DFT results

According to DFT (LDA), a nanosheet of tetragonal Sn3CuO4 [I4mm] (number of layers: 2) has an electronic density of states near the Fermi level (within about 0.2 eV) of 0.299 states/eV per atom and a maximum local spin moment of 0.001 Bohr magnetons.